Computed values

According to DFT (PBEsol), the (010) face of orthorhombic Ge<sub>2</sub>N<sub>2</sub>O in Cmc2<sub>1</sub>, No. 36 (8.7 Å thick film) has a mean distance to the nearest neighbour of 1.787 Å, a distance between the film's outermost nuclei of 7.293 Å and a shortest distance between two atoms of 1.740 Å.

At the DFT (r2SCAN) level, a neutral Si-on-Co antisite defect in rhombohedral CoNiSi<sub>4</sub> in R-3m, No. 166 (24-atom simulation cell) shows a mean outward shift of the defect site's first shell of neighbours of 0.110 Å and a largest shift of a host atom of 0.117 Å.

At the RPBE+D3 level, B2 MgAu in Pm-3m shows a density of states within about 0.2 eV of the Fermi level of 0.281 states/eV per atom and a mean Fermi velocity of 13.45 10⁵ m/s.

At the GFN1-xTB (tight binding) level, fluorite-type CoSi<sub>2</sub> shows a shear modulus (Hill average) of 44.24 GPa, a Young's modulus (Hill average) of 122.3 GPa, an elastic constant C11 of 220.4 GPa, an elastic constant C12 of 149.5 GPa and an elastic constant C44 of 51.32 GPa. Experimentally, it has a Young's modulus of 160 GPa, a C11 of 225 GPa (single crystal, 298 K, ultrasonic), a C12 of 138 GPa (single crystal, 298 K, ultrasonic) and a C44 of 84 GPa (single crystal, 298 K, ultrasonic).